Simulation summary

Zn and Hf co-doped wurtzite GaN (12.5% and 12.5% of cation sites, respectively), zero pressure, single Ga<sub>36</sub>Zn<sub>6</sub>Hf<sub>6</sub>N<sub>48</sub> SQS realization, uniform (no nucleation or domain walls) switching through the layered hexagonal structure by DFT-LDA (remark: not checked against measurements) => polarisation switching barrier 307.1 meV per formula unit, energy difference between the reversed and initial states at fixed dopant positions -3.8 meV per formula unit, ½ΔP on switching, c-axis component 127.2 μC cm⁻²